Simulation summary

Calculations on an In atom (bonded to 6 O at 2.08 to 2.44 Å) (the lower in coupling of 2 such) in amorphous In-Ga oxide (In:Ga = 2:1) (defect-free, quenched sample 6) with LAK on r2SCAN geometries (remark: such values missed their lab check, which had only other elements; a learned potential made the glass) yield a ¹¹⁵In quadrupole coupling C_Q (eQV_zz/h) of 242 MHz.
With r2SCAN with semicore states, we obtain for an In atom (bonded to 6 O at 2.08 to 2.42 Å) in amorphous In-Zn-O with In:Zn = 2:1 (defect-free, quenched sample 5) (remark: such values missed their lab check, which had only other elements; a learned potential made the glass) a ¹¹⁵In quadrupole coupling C_Q (eQV_zz/h) of -171 MHz.
Calculations on an In atom (bonded to 5 O at 2.07 to 2.16 Å) in amorphous In-Ga oxide (In:Ga = 1:5) (defect-free, quenched sample 6) with LAK on r2SCAN geometries (remark: such values missed their lab check, which had only other elements; a learned potential made the glass) yield a ¹¹⁵In quadrupole coupling C_Q (eQV_zz/h) of 325 MHz.
Calculations on an In atom (bonded to 6 O; 3.57 Å from the defect) at an O vacancy holding two H (charge 0; as two H on metals; the missing O was bonded to 3 In and 1 Ga; nearest metals Ga at 1.9 Å, In at 2.3 Å, In at 2.4 Å, In at 2.8 Å and Zn at 3.3 Å) in amorphous InGaZnO4 of low density (5.53 g/cm³) with HSE06 on r2SCAN geometries (remark: such values missed their lab check, which had only other elements; a learned potential made the glass; includes a lasting rearrangement of the glass) yield a ¹¹⁵In quadrupole coupling C_Q (eQV_zz/h) of 104 MHz.
With LAK on r2SCAN geometries, we obtain for an In atom (bonded to 6 O at 2.11 to 2.59 Å) in In₂O₃ in the amorphous state (defect-free, quenched sample 5) (remark: such values missed their lab check, which had only other elements; a learned potential made the glass) a ¹¹⁵In quadrupole coupling C_Q (eQV_zz/h) of -207 MHz.
Calculations on an In atom (bonded to 6 O at 2.10 to 2.28 Å) in a-InGaZnO (In:Ga:Zn = 10:1:1) (defect-free, quenched sample 6) with LAK on r2SCAN geometries (remark: such values missed their lab check, which had only other elements; a learned potential made the glass; the sign means little, as η is near 1) yield a ¹¹⁵In quadrupole coupling C_Q (eQV_zz/h) of -180 MHz.
With LAK on r2SCAN geometries, we obtain for an In atom (bonded to 5 O; to 6 O without the defect; 3.78 Å from the defect) at an O vacancy holding one H (charge +1; as H on metal; the missing O was bonded to 1 In and 2 Zn; nearest metals Zn at 1.8 Å, Zn at 1.9 Å, In at 2.4 Å, In at 3.4 Å and Zn at 3.5 Å) in amorphous In-Zn oxide (In:Zn = 1:1) (remark: such values missed their lab check, which had only other elements; a learned potential made the glass) a ¹¹⁵In quadrupole coupling C_Q (eQV_zz/h) of 174 MHz.
Calculations on an In atom (bonded to 6 O; 3.57 Å from the defect) at interstitial H (charge +1; as a hydroxyl; nearest metals Ga at 2.3 Å, Ga at 2.4 Å, Ga at 2.7 Å, Ga at 2.8 Å and In at 2.9 Å) in amorphous In-Ga oxide (In:Ga = 1:1) with r2SCAN (remark: such values missed their lab check, which had only other elements; a learned potential made the glass) yield a ¹¹⁵In quadrupole coupling C_Q (eQV_zz/h) of 138 MHz and a quadrupole asymmetry parameter η of 0.62.